{"formula": "Mg3ZrIr4", "sg": "P4/mmm, tetragonal", "case": "Ru_{Ir} defect, site fraction 1/16", "xc": "hybrid DFT (HSE06)", "substitution energy E_sub [eV]": 1.1}
{"formula": "OsCl4", "sg": "Cmmm, orthorhombic", "case": "vanadium-for-Os substitution, site fraction 1/6", "xc": "r2SCAN+D3(BJ)", "substitution energy E_sub [eV]": -3.8}
{"formula": "CoCuAl", "sg": "F-43m", "case": "Li substituting for Cu, 1 in 16", "xc": "DFT (PBEsol)", "remark": "doubtful: the cells may be in different spin or electronic states, so their differences needn't come from the stated change", "substitution energy E_sub [eV]": 0.8}
{"formula": "IrGa4Al", "sg": "I4/mcm, tetragonal", "case": "Li_{Ga} defect, site fraction 1/16", "xc": "DFT (PBEsol)", "remark": "doubtful", "substitution energy E_sub [eV]": 0.0}
{"formula": "LaPd2Sb2", "sg": "Cmme, orthorhombic", "case": "Hf_{La} defect, site fraction 1/6", "xc": "PET-MAD-S 1.6 (machine-learned potential)", "substitution energy E_sub [eV]": 3.6}
{"formula": "NbPtSi", "sg": "Pnma, orthorhombic", "case": "Cu_{Pt} defect, site fraction 1/8", "xc": "DFT (r2SCAN)", "substitution energy E_sub [eV]": 1.1}
{"formula": "Hf2TiSiO8", "sg": "I-4m2, tetragonal", "case": "Sc_{Ti} defect, site fraction 1/4", "xc": "DFT (r2SCAN)", "substitution energy E_sub [eV]": 3.0}
{"formula": "ZnMoO4", "sg": "P2/c", "case": "As substituting for O (2-fold site), 1 in 16", "xc": "BEEF-vdW", "remark": "doubtful: it includes the strain energy of another functional's geometry", "substitution energy E_sub [eV]": 4.9}
{"formula": "Sr3Pt7Au2", "sg": "C2/m, monoclinic", "case": "Cd_{Au} defect, site fraction 1/6", "xc": "vdW-DF-cx", "remark": "doubtful: it includes the strain energy of another functional's geometry", "substitution energy E_sub [eV]": -0.1}
{"formula": "Au7Cu2", "sg": "P-31m, trigonal", "case": "Pd_{Au} defect (next to 6 Au and 6 Cu), site fraction 1/21", "xc": "PET-OMat-S (machine-learned potential)", "substitution energy E_sub [eV]": -0.3}
{"formula": "CrPd9Ag2", "sg": "P4/mmm, tetragonal", "case": "Mo_{Cr} defect, site fraction 1/4", "xc": "BEEF-vdW", "remark": "not the ground state; doubtful: it includes the strain energy of another functional's geometry", "substitution energy E_sub [eV]": -0.4}
{"formula": "Tl5Te3", "sg": "I4/mcm, tetragonal", "case": "Se_{Te} defect (10-fold site), site fraction 1/12", "xc": "LAK", "remark": "doubtful: it includes the strain energy of another functional's geometry", "substitution energy E_sub [eV]": 0.0}
{"formula": "Ba4Zr3O10", "sg": "I4/mmm, tetragonal", "case": "Br_{O} defect (site 3 of 4), site fraction 1/20", "xc": "r2SCAN+rVV10", "remark": "doubtful", "substitution energy E_sub [eV]": 4.2}
{"formula": "ZrMo2B4", "sg": "C2/m, monoclinic", "case": "W_{Mo} defect, site fraction 1/10", "xc": "rMS-RPBEl", "remark": "doubtful: it includes the strain energy of another functional's geometry", "substitution energy E_sub [eV]": 0.2}
{"formula": "Sr2SiO4", "sg": "Fddd, orthorhombic", "case": "Ga_{Si} defect, site fraction 1/6", "xc": "SevenNet-0 (machine-learned potential)", "substitution energy E_sub [eV]": 5.0}
{"formula": "CuSbSnS4", "sg": "Imma, orthorhombic", "case": "Hg_{Sb} defect, site fraction 1/4", "xc": "hybrid DFT (HSE06)", "remark": "doubtful: it includes the strain energy of another functional's geometry", "substitution energy E_sub [eV]": 0.2}
{"formula": "Ga5AlN5As", "sg": "P3m1", "case": "Cd substituting for Ga (site 1 of 5), 1 in 20", "xc": "r2SCAN+D3(BJ)-ATM", "remark": "doubtful", "substitution energy E_sub [eV]": 1.5}
{"formula": "A15 V3Ir", "sg": "Pm-3n, cubic", "case": "Zr_{V} defect, site fraction 1/24", "xc": "DFT (r2SCAN)", "substitution energy E_sub [eV]": 0.9}
{"formula": "3R-GaSe", "case": "Ru_{Se} defect (site 2 of 2), site fraction 1/14", "xc": "hybrid DFT (HSE06)", "remark": "doubtful: it includes the strain energy of another functional's geometry", "substitution energy E_sub [eV]": 4.3}
{"formula": "Cs2MoBr6", "sg": "Fm-3m", "case": "In substituting for Mo, 1 in 4", "xc": "PET-OMat-S (machine-learned potential)", "substitution energy E_sub [eV]": -0.7}
{"formula": "SnSb2Te4", "sg": "R-3m, rhombohedral", "case": "W_{Sb} defect, site fraction 1/8", "xc": "DFT (PBEsol)", "remark": "doubtful: it includes the strain energy of another functional's geometry", "substitution energy E_sub [eV]": 2.3}
{"formula": "Ca3Zn8In3", "sg": "C2/m, monoclinic", "case": "Cd_{In} defect (8-fold site), site fraction 1/6", "xc": "hybrid DFT (HSE06)", "substitution energy E_sub [eV]": 0.1}
{"formula": "Mg8YAg4", "sg": "C2/m, monoclinic", "case": "Li_{Mg} defect (12-fold site), site fraction 1/16", "xc": "DFT (PBEsol)", "substitution energy E_sub [eV]": 0.1}
{"formula": "Ru2GaB", "sg": "C2/c, monoclinic", "case": "Cu_{Ru} defect, site fraction 1/12", "xc": "PET-OMAD-S (machine-learned potential)", "substitution energy E_sub [eV]": 1.0}
{"formula": "MgCdZn6S8", "sg": "P-42m, tetragonal", "case": "Hg_{Zn} defect (site 1 of 3), site fraction 1/12", "xc": "DFT (r2SCAN)", "substitution energy E_sub [eV]": 1.6}
{"formula": "Mg3Cd4S6Se", "sg": "Cm", "case": "In substituting for Cd (site 1 of 4), 1 in 8", "xc": "SevenNet-0 (machine-learned potential)", "substitution energy E_sub [eV]": 0.0}
{"formula": "Hf3Co2Cu3", "sg": "P31m, trigonal", "case": "Ir_{Co} defect, site fraction 1/6", "xc": "SevenNet-0 (machine-learned potential)", "substitution energy E_sub [eV]": -0.8}
{"formula": "InSb-IV", "sg": "Cmcm, orthorhombic", "case": "Co_{In} defect (site 1 of 2), site fraction 1/12", "xc": "DFT (PBEsol)", "substitution energy E_sub [eV]": 1.2}
{"formula": "CaY2Cu2Al7", "sg": "R-3m, rhombohedral", "case": "Ga_{Al} defect (6-fold site), site fraction 1/28", "xc": "MACE-MPA-0 (machine-learned potential)", "substitution energy E_sub [eV]": -0.1}
{"formula": "ScCoFeGe2", "sg": "I-4m2, tetragonal", "case": "Zn_{Fe} defect, site fraction 1/5", "xc": "MACE-MPA-0 (machine-learned potential)", "substitution energy E_sub [eV]": 0.3}
{"formula": "Nb8CN3", "sg": "P-3m1, trigonal", "case": "O_{N} defect (site 2 of 2), site fraction 1/12", "xc": "DFT (PBEsol)", "substitution energy E_sub [eV]": -0.5}
{"formula": "beta-MoSi2", "sg": "P6_222, hexagonal", "case": "Au_{Si} defect, site fraction 1/18", "xc": "PET-MAD-S 1.6 (machine-learned potential)", "substitution energy E_sub [eV]": 1.7}